Computed values

At the GGA-PBEsol level, V$_{Te}$[0] (next to 2 Bi and 4 In) in In$_3$BiTe$_4$ (I4/mmm, tetragonal) (32-atom cell, from the pure elements) shows a defect formation energy of 1.21 eV.
According to r2SCAN meta-GGA, a neutral As interstitial in K2Sc2As2O (I4/mmm) (35-atom cell, from the pure elements) has a defect formation energy of 2.09 eV.
At the r²SCAN+D3(BJ)-ATM level, V$_{Pt}$[0] in Sr$_2$PtPd$_3$ (R$\bar{3}$m, rhombohedral) (24-atom cell, from the pure elements) shows a defect formation energy of 2.47 eV.
At the r2SCAN meta-GGA level, a neutral B interstitial in Ta5WAl2C4 (P-3m1) (48-atom cell, from the pure elements) shows a defect formation energy of 1.86 eV.
At the HSE06 hybrid DFT level, O$_{i}$[0] in Ba$_3$Ti$_2$SnO$_9$ (Cmm2, orthorhombic) (30-atom cell, from the pure elements) (remark: doubtful: it includes the strain energy of another functional's geometry) shows a defect formation energy of 1.76 eV.
According to GGA-PBEsol, V$_{Cu}$[0] (site 1 of 2) in MgCu$_2$ (P6$_3$/mmc, hexagonal) (36-atom cell, Cu-rich) has a defect formation energy of 1.03 eV.
According to LAK, Al$_{In}$[0] (site 1 of 2) in In$_2$GaAlAs$_4$ (R3m, rhombohedral) (32-atom cell, from the pure elements) (remark: doubtful: it includes the strain energy of another functional's geometry) has a defect formation energy of -0.57 eV.
According to r²SCAN+D3(BJ)-ATM, V$_{Cu}$[0] (6-fold site) in Ag$_7$Cu$_3$ (R$\bar{3}$m, rhombohedral) (40-atom cell, Cu-rich) has a defect formation energy of 1.11 eV.